## hexagonal MoSi2, +2.4% biaxial strain in the (10-10) plane
DFT (r2SCAN) results
lowest zone-centre optic mode frequency (negative when imaginary): 194.9 cm-1

## Mg2AsP7 [P1], +2% biaxial strain in the (001) plane, other dimensions held
hybrid DFT (HSE06) results
average nearest-neighbour interatomic distance: 2.295 angstrom
min. As–1NN distance: 2.305 angstrom
longest As–X distance (X = first-shell neighbor): 2.311 angstrom

## SnCd3S3Te [R3m], on the lattice of Cd3ZnS3Te
LC-ωPBE results
lowest zone-centre optic mode frequency (negative when imaginary): 47.99 cm-1

## Sr2NH [R3m], on the lattice of Ba2NH
DD-RSH-CAM results
calculated electronic band gap: 3.0 eV

## beta-cristobalite SiO2 [I-42d], +4.5% biaxial strain in the (110) plane, other dimensions held
G0W0+BSE results
binding energy of the lowest zero-momentum exciton: 1.418 eV
index of refraction at 589 nm (excitons included): 1.477
experiment: unstrained SiO2 (amorphous, fused silica glass): refractive index 1.458 (at 589 nm); unstrained SiO2 (α-quartz, P3121): exciton binding energy 0.6 eV (single crystal, approximate, absorption edge minus first exciton peak)

## Hg5S4Se [I-4]
DFT-PBEsol results
remark: without LO-TO splitting
highest phonon wavenumber at q = 0 (without LO–TO splitting): 274 cm-1

## Ga2CuAuO4 [P-6m2]
MACE-MPA-0 (machine-learned potential) results
bulk modulus K: 127 GPa

## cubic InP [F-43m], +3.6% shear strain between [110] and [001]
hybrid DFT (HSE06) results
calculated electronic band gap: 1.3 eV
experiment: unstrained InP (zinc-blende, F-43m): band gap 1.29 eV

## PtTa [P4/nmm], +1.5% biaxial strain in the (100) plane
DFT-PBEsol results
D(E) averaged from about 0.2 eV below to about 0.2 eV above EF: 0.461 states/eV per atom
average band velocity magnitude at EF: 5.669 10⁵ m/s
E_strain: 5.276 meV per atom
average in-plane normal stress (+ tensile, − compressive): 3.299 GPa

## In2PSb [C2/m]
HISS+SOC results
D(E) averaged from about 0.4 eV below to about 0.4 eV above EF: 0.357 states/eV per atom

## Sr4ZrPb3O12 [P-1]
DFT-PBEsol results
isotropic aggregate VP: 5.397 km/s
transverse elastic wave velocity in the polycrystal: 2.909 km/s
elastic Debye temperature θD: 397.5 K

## ZrBa6Se5S3 [Fmm2]
hybrid DFT (HSE06) results
remark: doubtful: it includes the strain energy of another functional's geometry
mixing energy relative to Ba6ZrS8 and Ba6ZrSe8 in the Fm-3m structure: 9.378 meV per atom